- θ-Al2O3 [C2/m], (V(Al) + Sc(Al)) complex, at the global minimum of its migration energy profile: r2SCAN meta-GGA (remark: a rival form or path lies close; not checked against measurements) Ω_rel for q = -3 with E_F at the valence-band maximum 6.1 Å³, V_rel (q = -3, E_F = CBM) -15.5 Å³